Relaxed structures from a DFT study of a free-standing (0001) film of 7 cation layers cut from wurtzite (P63mc) ZnO; 2×2 cell, with 2 × (OH⁻ added on the positive face and H⁺ added on the negative face), doped with 1 Ga for Zn and 1 N for O per 36 Å² cell

They can include metastable forms, forms that only their symmetry keeps from distorting, and reference structures, such as a clean host or a free molecule. Many lattices were held, and may come from another functional. Learned potentials proposed many of the starting structures, and made any amorphous part.

A film (1 Ga, 4 H, 1 N, 29 O and 27 Zn atoms), relaxed in r2SCAN+rVV10:
62
Lattice="6.4613 0 0 3.2307 5.5957 0 0 0 33.4" pbc="T T F"
H 6.494 1.94 6.987
H 4.875 4.737 6.989
O 3.25 1.933 7.926
O 8.096 4.73 7.926
O 6.472 1.928 7.951
O 4.856 4.725 7.953
Zn 4.748 0.933 8.529
Zn 3.132 3.73 8.532
Zn 1.73 1.055 8.606
Zn 6.576 3.853 8.606
O 1.6 0.982 10.542
O 4.846 0.991 10.527
O 3.229 3.789 10.531
O 6.446 3.779 10.542
Zn 3.239 1.927 11.174
Zn 6.44 1.91 11.195
Zn 4.826 4.709 11.193
Zn 8.083 4.728 11.174
O 3.226 1.917 13.143
O 8.068 4.721 13.143
O 6.45 1.918 13.155
O 4.837 4.717 13.153
Zn 1.61 0.99 13.787
Zn 4.835 0.984 13.807
Zn 3.218 3.782 13.786
Zn 6.457 3.786 13.788
O 1.603 0.99 15.75
O 3.215 3.783 15.75
O 4.833 0.986 15.775
O 6.451 3.785 15.751
Zn 3.21 1.924 16.407
Zn 6.457 1.925 16.404
Zn 4.832 4.718 16.381
Zn 8.064 4.708 16.409
O 4.831 4.72 18.339
O 3.2 1.928 18.373
O 6.463 1.929 18.371
O 8.062 4.699 18.376
Zn 4.832 0.989 18.944
Zn 1.6 0.963 19.032
Zn 3.24 3.797 19.028
Zn 6.422 3.797 19.027
O 4.833 0.99 20.903
O 1.602 0.938 21
O 3.266 3.807 20.995
O 6.401 3.807 20.994
Zn 3.218 1.919 21.524
Zn 6.447 1.918 21.524
Zn 8.064 4.715 21.495
Zn 4.834 4.718 21.915
O 3.307 1.871 23.499
O 6.361 1.871 23.499
O 8.065 4.813 23.463
N 4.835 4.719 23.941
Ga 4.834 0.973 24.094
Zn 3.173 3.777 24.238
Zn 6.497 3.777 24.238
Zn 1.603 1.03 24.271
O 8.065 2.861 25.331
O 4.837 0.723 25.905
H 8.065 2.929 26.291
H 4.832 1.539 26.413

A film (1 Ga, 4 H, 1 N, 29 O and 27 Zn atoms), relaxed in r2SCAN+rVV10:
62
Lattice="6.4613 0 0 3.2307 5.5957 0 0 0 33.3" pbc="T T F"
H 6.509 1.923 6.997
H 4.894 4.722 6.997
O 3.265 1.917 7.943
O 8.111 4.715 7.939
O 6.487 1.912 7.961
O 4.872 4.71 7.961
Zn 4.764 0.917 8.542
Zn 3.148 3.715 8.541
Zn 1.744 1.038 8.618
Zn 6.59 3.836 8.617
O 4.868 0.974 10.54
O 3.252 3.772 10.539
O 1.621 0.965 10.554
O 6.468 3.762 10.553
Zn 3.26 1.911 11.183
Zn 6.462 1.894 11.207
Zn 4.847 4.692 11.204
Zn 8.106 4.708 11.184
O 3.252 1.906 13.153
O 6.479 1.902 13.166
O 4.863 4.699 13.164
O 8.098 4.703 13.153
Zn 1.64 0.972 13.795
Zn 4.86 0.969 13.81
Zn 3.246 3.768 13.811
Zn 6.484 3.772 13.797
O 1.641 0.967 15.757
O 4.861 0.969 15.777
O 3.249 3.768 15.778
O 6.484 3.769 15.759
Zn 3.243 1.901 16.422
Zn 6.49 1.903 16.392
Zn 4.873 4.702 16.407
Zn 8.091 4.698 16.423
O 3.232 1.901 18.391
O 6.506 1.898 18.351
O 4.885 4.698 18.369
O 8.083 4.695 18.392
Zn 4.884 0.988 18.975
Zn 3.266 3.782 18.993
Zn 1.62 0.95 19.059
Zn 6.469 3.737 19.05
O 4.901 1.026 20.928
O 1.621 0.929 21.031
O 6.47 3.709 21.018
O 3.281 3.816 20.96
Zn 3.25 1.928 21.479
Zn 8.084 4.736 21.461
Zn 4.895 4.665 21.739
Zn 6.488 1.862 21.826
O 3.284 1.994 23.439
O 8.037 4.871 23.402
N 6.455 1.78 23.847
O 4.913 4.614 23.768
Zn 1.74 0.95 24.223
Ga 4.762 1.014 24.153
Zn 3.153 3.854 24.189
Zn 6.667 3.673 24.262
O 3.57 0.706 25.604
O 8.288 3.688 25.653
H 7.088 5.563 26.158
H 1.976 2.993 26.303

A film (1 Ga, 4 H, 1 N, 29 O and 27 Zn atoms), relaxed in r2SCAN+rVV10:
62
Lattice="6.4613 0 0 3.2307 5.5957 0 0 0 33.4" pbc="T T F"
H 6.499 1.898 6.981
H 4.868 4.689 6.981
O 3.237 1.886 7.926
O 6.466 1.881 7.945
O 4.847 4.677 7.944
O 8.088 4.679 7.929
Zn 4.739 0.886 8.514
Zn 3.127 3.683 8.532
Zn 1.719 1.003 8.606
Zn 6.562 3.806 8.604
O 1.598 0.927 10.541
O 4.845 0.946 10.509
O 3.236 3.745 10.528
O 6.437 3.735 10.54
Zn 3.238 1.878 11.16
Zn 6.437 1.862 11.181
Zn 4.825 4.663 11.213
Zn 8.081 4.684 11.151
O 3.221 1.878 13.122
O 6.456 1.879 13.135
O 8.069 4.672 13.114
O 4.839 4.669 13.189
Zn 4.835 0.945 13.84
Zn 1.611 0.962 13.796
Zn 3.203 3.73 13.758
Zn 6.473 3.733 13.761
N 4.841 0.905 15.782
O 1.611 0.955 15.763
O 3.146 3.767 15.777
O 6.537 3.768 15.778
Zn 4.841 4.683 16.345
Zn 3.264 1.84 16.393
Zn 6.419 1.84 16.39
Ga 8.073 4.734 16.351
O 8.075 4.644 18.254
O 4.844 4.656 18.312
O 3.215 1.902 18.39
O 6.474 1.902 18.388
Zn 4.845 0.94 18.926
Zn 1.614 0.919 18.955
Zn 3.24 3.763 19.018
Zn 6.448 3.762 19.016
O 1.614 0.874 20.916
O 4.845 0.872 20.886
O 3.226 3.781 20.981
O 6.464 3.781 20.98
Zn 3.233 1.861 21.431
Zn 6.458 1.861 21.431
Zn 4.846 4.662 21.725
Zn 8.076 4.668 21.727
O 3.231 1.839 23.363
O 6.455 1.84 23.363
O 4.845 4.689 23.736
O 8.075 4.692 23.734
Zn 1.613 1.017 24.054
Zn 4.844 1.016 24.069
Zn 3.229 3.564 24.338
Zn 6.459 3.565 24.338
O 1.61 2.582 25.461
O 4.84 2.578 25.468
H 1.606 2.446 26.412
H 4.836 2.445 26.419

A film (1 Ga, 4 H, 1 N, 29 O and 27 Zn atoms), relaxed in r2SCAN+rVV10:
62
Lattice="6.4613 0 0 3.2307 5.5957 0 0 0 33.5" pbc="T T F"
H 6.39 1.823 6.99
H 4.858 4.665 7.071
N 6.4 1.828 8.009
O 4.845 4.659 8.035
O 3.292 1.817 8.171
O 8.067 4.736 8.174
Ga 4.843 0.929 8.623
Zn 1.6 1.025 8.644
Zn 3.156 3.685 8.638
Zn 6.535 3.667 8.647
O 4.875 0.949 10.547
O 1.62 0.927 10.624
O 3.252 3.741 10.626
O 6.459 3.734 10.628
Zn 3.238 1.87 11.231
Zn 8.087 4.665 11.23
Zn 6.485 1.875 11.273
Zn 4.854 4.667 11.271
O 3.246 1.865 13.2
O 6.469 1.868 13.227
O 4.856 4.674 13.235
O 8.085 4.68 13.198
Zn 3.235 3.733 13.839
Zn 1.632 0.944 13.867
Zn 4.853 0.939 13.872
Zn 6.476 3.74 13.852
O 1.626 0.948 15.832
O 4.854 0.945 15.834
O 3.237 3.737 15.803
O 6.473 3.738 15.813
Zn 4.852 4.666 16.444
Zn 3.24 1.885 16.478
Zn 6.471 1.883 16.477
Zn 8.087 4.665 16.454
O 3.242 1.895 18.445
O 6.472 1.894 18.444
O 4.858 4.66 18.406
O 8.09 4.66 18.413
Zn 1.626 0.923 19.038
Zn 4.857 0.925 19.04
Zn 3.245 3.769 19.102
Zn 6.473 3.769 19.099
O 1.627 0.89 20.995
O 4.857 0.891 20.996
O 3.242 3.786 21.072
O 6.472 3.786 21.07
Zn 3.241 1.873 21.531
Zn 6.472 1.873 21.531
Zn 4.857 4.674 21.811
Zn 8.087 4.673 21.81
O 3.247 1.85 23.46
O 6.478 1.85 23.46
O 4.861 4.702 23.823
O 8.092 4.702 23.823
Zn 1.632 1.028 24.158
Zn 4.863 1.027 24.157
Zn 3.246 3.579 24.428
Zn 6.477 3.579 24.428
O 1.633 2.594 25.558
O 4.864 2.594 25.558
H 1.635 2.462 26.51
H 4.866 2.461 26.509
